Calculated properties

Crystal & Symmetry & Functional & Result \\
\hline
tetragonal Zr₅Ga₂Sb & I4/mcm, no. 140 & r²SCAN & N_4d(E_F) of Zr in states/(eV·Zr atom) 1.31; N_4s(E_F) of Ga in states/(eV·Ga atom) 0.019; N_4p(E_F) of Ga in states/(eV·Ga atom) 0.25; N_5s(E_F) of Sb in states/(eV·Sb atom) 0.011; N_5p(E_F) of Sb in states/(eV·Sb atom) 0.066 \\
orthorhombic Ti₃Ir₅ & Cmmm, no. 65 & r²SCAN & N_3d(E_F) of Ti in states/(eV·Ti atom) 0.43; N_5d(E_F) of Ir in states/(eV·Ir atom) 0.37 \\
monoclinic Eu₂MgNpO₆ & C2/m, no. 12 & r2SCAN+U & N_5d(E_F) of Eu in states/(eV·Eu atom) 0.067; N_4f(E_F) of Eu in states/(eV·Eu atom) 4.63; N_6d(E_F) of Np in states/(eV·Np atom) 0.018; N_5f(E_F) of Np in states/(eV·Np atom) 0.17; N_2p(E_F) of O in states/(eV·O atom) 0.053 \\
hexagonal SrIr₆SiSb₃ & P-6m2, no. 187 & r²SCAN & N_4d(E_F) of Sr in states/(eV·Sr atom) 0.14; N_5d(E_F) of Ir in states/(eV·Ir atom) 0.42; N_3p(E_F) of Si in states/(eV·Si atom) 0.15; N_5s(E_F) of Sb in states/(eV·Sb atom) 0.027; N_5p(E_F) of Sb in states/(eV·Sb atom) 0.18 \\
Sc3Sn & Pm-3m & r²SCAN & N_3d(E_F) of Sc in states/(eV·Sc atom) 0.70; N_5s(E_F) of Sn in states/(eV·Sn atom) 0.004; N_5p(E_F) of Sn in states/(eV·Sn atom) 0.16 \\
Zr2Rh & I4/mcm & r²SCAN & N_4d(E_F) of Zr in states/(eV·Zr atom) 1.52; N_4d(E_F) of Rh in states/(eV·Rh atom) 0.50 \\
rhombohedral Cr₂(PO₄)₃ & R-3, no. 148 & r2SCAN+U & N_3d(E_F) of Cr in states/(eV·Cr atom) 0.81; N_3p(E_F) of P in states/(eV·P atom) 0.012; N_2p(E_F) of O in states/(eV·O atom) 0.22 \\
orthorhombic ordered ScIn₀.₅Al₀.₅ & Pmmm, no. 47 & r²SCAN & N_3d(E_F) of Sc in states/(eV·Sc atom) 0.75; N_5s(E_F) of In in states/(eV·In atom) 0.009; N_5p(E_F) of In in states/(eV·In atom) 0.17; N_3p(E_F) of Al in states/(eV·Al atom) 0.20 \\
tetragonal CoNi₁₅Ge₄ & P4/mmm, no. 123 & r²SCAN & N_3d(E_F) of Co in states/(eV·Co atom) 0.59; N_3d(E_F) of Ni in states/(eV·Ni atom) 0.63; N_4s(E_F) of Ge in states/(eV·Ge atom) 0.013; N_4p(E_F) of Ge in states/(eV·Ge atom) 0.091 \\
tetragonal VMoRu & P4/nmm, no. 129 & r²SCAN & N_3d(E_F) of V in states/(eV·V atom) 0.64; N_4d(E_F) of Mo in states/(eV·Mo atom) 0.32; N_4d(E_F) of Ru in states/(eV·Ru atom) 0.77 \\
Pd5AuGe & P4/mmm & r²SCAN & N_4d(E_F) of Pd in states/(eV·Pd atom) 0.27; N_5d(E_F) of Au in states/(eV·Au atom) 0.19; N_4s(E_F) of Ge in states/(eV·Ge atom) 0.085; N_4p(E_F) of Ge in states/(eV·Ge atom) 0.30 \\
orthorhombic Sc₆In₅Al & Cmmm, no. 65 & r²SCAN & N_3d(E_F) of Sc in states/(eV·Sc atom) 0.81; N_5s(E_F) of In in states/(eV·In atom) 0.019; N_5p(E_F) of In in states/(eV·In atom) 0.19; N_3p(E_F) of Al in states/(eV·Al atom) 0.18 \\
rhombohedral PdPt₄Se₈ & R-3m, no. 166 & r²SCAN & N_4d(E_F) of Pd in states/(eV·Pd atom) 0.48; N_5d(E_F) of Pt in states/(eV·Pt atom) 0.11; N_4p(E_F) of Se in states/(eV·Se atom) 0.12 \\
rhombohedral Y₂Au₄Al & R-3m, no. 166 & r²SCAN & N_4d(E_F) of Y in states/(eV·Y atom) 0.72; N_5d(E_F) of Au in states/(eV·Au atom) 0.060; N_3p(E_F) of Al in states/(eV·Al atom) 0.42 \\
tetragonal URh₂Ge₂ & P4/nmm, no. 129 & r²SCAN & N_6d(E_F) of U in states/(eV·U atom) 0.58; N_5f(E_F) of U in states/(eV·U atom) 1.28; N_4d(E_F) of Rh in states/(eV·Rh atom) 0.39; N_4s(E_F) of Ge in states/(eV·Ge atom) 0.035; N_4p(E_F) of Ge in states/(eV·Ge atom) 0.27 \\
tetragonal Sr₄Ag₂O & I4/mmm, no. 139 & r²SCAN & N_4d(E_F) of Sr in states/(eV·Sr atom) 0.39; N_4d(E_F) of Ag in states/(eV·Ag atom) 0.015; N_2p(E_F) of O in states/(eV·O atom) 0.034 \\